With DFT-r2SCAN, we obtain for Mg3TiIr4 (P4/mmm) a quadrupole coupling size (Ir) of 86.8 MHz and a highest NQR line (Ir) of 43.4 MHz.
With G0W0@r²SCAN, plus r²SCAN's shift by spin-orbit coupling, we obtain for chalcopyrite AgInS2 (I-42d) (on the r2SCAN structure) a calculated least direct gap of 1.70 eV. Experiment gives it a band gap of 1.9 eV (chalcopyrite, direct, at unspecified low temperature, electroreflectance).
Calculations on ZrMnAl5 (P4/mmm) with DFT-r2SCAN yield a Curie Weiss temperature of 159 K.
With r²SCAN with HSE06 band edges, we obtain for the Re vacancy in LiBa2ReN4 (P2_1/m) (in the growth that favours it most) a formation energy with Fermi level at valence band top (charge +2) of -0.45 eV and a formation energy with Fermi level at valence band top (charge +1) of 0.97 eV.
Calculations on N on the O site in orthorhombic inverse perovskite Ca3SiO (Pnma) (in the growth that favours it most) with r²SCAN with HSE06 band edges (remark: Its formation energy is below zero at every Fermi level, so either the crystal takes up this defect in bulk, or a competing phase that would limit it isn't listed) yield a formation energy with Fermi level at valence band top (charge 0) of -0.13 eV and a formation energy with Fermi level at valence band top (charge -1) of -0.13 eV.
Calculations on B vacancy in YMoB4 (Pbam) (site 4h at 0.21 0.81 0.5) with DD-RSH-CAM yield a transition level above valence band (+1/0) of 0.14 eV and a transition level below conduction band (+1/0) of 0.25 eV.
Calculations on Ca2AuBi (P4/mmm) with r²SCAN+rVV10 yield a quadrupole coupling size (Au) of 227 MHz and a highest NQR line (Au) of 113 MHz.
With r²SCAN+rVV10 shifted to the HSE06 gap, we obtain for GeSe (I4/m) a direct absorption at 589 nm of 29 per μm.
With DFT-r2SCAN, we obtain for IrPd5Zn6 (Cmmm) a field gradient Vzz (Ir) of -3.41 ×10²¹ V/m², a field gradient's asymmetry (Ir) of 0.29, a quadrupole coupling size (Ir) of 67.3 MHz and a highest NQR line (Ir) of 34.1 MHz.
With DFT-r2SCAN, we obtain for LiCo6Ge6 (P6/mmm) a band centre from the Fermi level (filled shells, Co 3d) of -1.95 eV, a band centre from the Fermi level (filled shells, Ge 4s) of -9.12 eV and a band centre from the Fermi level (filled shells, Ge 4p) of -4.06 eV.
Calculations on VCrRu (P4/nmm) with r²SCAN+SOC yield a magnetic anisotropy constant of -0.17 MJ/m³ and a magnetic anisotropy energy of -0.020 meV per magnetic atom.
With DFT-r2SCAN, we obtain for BaCoN3 (C2/m) (at 300 K) a lattice thermal conductivity (a) of 2.6 W/(m K) and a lattice thermal conductivity (b) of 1.4 W/(m K).
Calculations on Ni on the In site in AgIn3P2Te2 (P-4m2) (site 1d at 0 0 0.5, in the growth that favours it most) with r²SCAN+rVV10 with HSE06 band edges (remark: further charges may be stable) yield a formation energy with Fermi level at valence band top (charge -1) of 2.06 eV.
With r²SCAN with HSE06 band edges, we obtain for Co on the Zn site in ZnMo2O7 (P2_1) (in the growth that favours it most) a formation energy with Fermi level in mid gap of 0.16 eV.
Calculations on CrSn2F6 (P-1) with r²SCAN+SOC yield an orbital moments (spins along [1 0.10 −0.86], Cr) of -0.033 μB and an orbital moments (spins along [0.14 1 0.38], Cr) of -0.012 μB.
Calculations on cubic Sc4C3 (100) on top of tetragonal ZnP2 (001) with r²SCAN+rVV10 yield an interface dipole of -0.91 eV.
With r²SCAN+rVV10 with HSE06 band edges, we obtain for Gd on La's site in BaLaAgSe2S (Cmcm) (in the growth that favours it most) a formation energy with Fermi level in mid gap of -0.03 eV.
With DFT-r2SCAN, we obtain for the 193Ir Mössbauer spectrum of V2Ru3Ir (P2/m) a quadrupole splitting (Ir) of -1.74 mm/s, a field gradient Vzz (Ir) of -11.3 ×10²¹ V/m² and a field gradient's asymmetry (Ir) of 0.12.
Calculations on the 197Au Mössbauer spectrum of Ag2Au2Sb (P4/mbm) with DFT-r2SCAN yield a quadrupole splitting (Au) of 0.62 mm/s, a field gradient Vzz (Au) of 5.60 ×10²¹ V/m² and a field gradient's asymmetry (Au) of 0.48.
With r²SCAN+SOC, we obtain for FeRh3Ga4 (P4/mmm) an orbital moments (spins along c, Fe) of 0.063 μB and an orbital moments (spins along a, Fe) of 0.055 μB.
With DFT-r2SCAN, we obtain for Hf6Fe5Ir (Cmmm) a field gradient Vzz (Ir) of -7.24 ×10²¹ V/m², a field gradient's asymmetry (Ir) of 0.25, a quadrupole coupling size (Ir) of 143 MHz and a highest NQR line (Ir) of 72.2 MHz.
With r²SCAN+SOC, we obtain for Ti6Nb2Mo (P-3m1) a magnetic anisotropy constant of 0.25 MJ/m³, a magnetic anisotropy energy of 0.061 meV per magnetic atom, a magnetic anisotropy field of 1.7 T, a magnetic hardness parameter of 1.52 and a bound on the energy product of 27 kJ/m³.
With r²SCAN with HSE06 band edges, we obtain for a Ca-on-La antisite defect in Ca2LaNbO6 (Pc) (in the growth that favours it most) a formation energy with Fermi level at valence band top (charge 0) of 1.21 eV and a formation energy with Fermi level at valence band top (charge -1) of 2.27 eV.
With HSE06+SOC, we obtain for LaCuOTe (P4/nmm) a undoped carriers of each sign (900 K) of 2.7e+14 per cm³.